Calculated properties

At the rev-vdW-DF2 level, Mo on Se's site in free-standing monolayer 2H-WSe2 (remark: a lower bound, as the guest's own compounds aren't counted; not checked against measurements) shows a formation energy when neutral (W-rich, with Mo from bcc Mo) of 4.46 eV and a formation energy when neutral (Se-rich, with Mo from bcc Mo) of 5.20 eV.
According to r2SCAN+rVV10, Ga on W's site in free-standing monolayer 2H-WS2 (remark: not checked against measurements) has a formation energy when neutral (from solid Ga and bcc W) of 4.61 eV.
At the rev-vdW-DF2 level, Ta on Mo's site in free-standing monolayer 2H-MoS2 (remark: not checked against measurements) shows a formation energy when neutral (from bcc Ta and bcc Mo) of -0.19 eV.
According to r2SCAN+rVV10, In on Mo's site in free-standing monolayer 2H-MoSe2 (remark: not checked against measurements) has a formation energy when neutral (from solid In and bcc Mo) of 4.06 eV.
According to rev-vdW-DF2, Mg substitutional at the Mo site of freestanding single-layer 2H-MoTe2 (remark: not checked against measurements) has a formation energy when neutral (from hcp Mg and bcc Mo) of 2.21 eV.
At the r2SCAN+rVV10 level, free-standing monolayer h-BN hosting Sb at one B site beside one missing N atom (remark: depends on the cell's size; not checked against measurements) shows a formation energy when neutral (from solid Sb, α-B and N2 gas) of 9.04 eV.
According to r2SCAN+rVV10, Pt-substitutional Nb in freestanding ML 1T-PtSe2 (remark: a lower bound, as the guest's own compounds aren't counted; not checked against measurements) has a formation energy when neutral (Pt-rich, with Nb from bcc Nb) of -0.75 eV and a formation energy when neutral (Se-rich, with Nb from bcc Nb) of -1.81 eV.
At the r2SCAN+rVV10 level, Cd on Sn's site in free-standing monolayer 1T-SnS2 (remark: not checked against measurements) shows a formation energy when neutral (from hcp Cd and α-Sn) of 2.03 eV.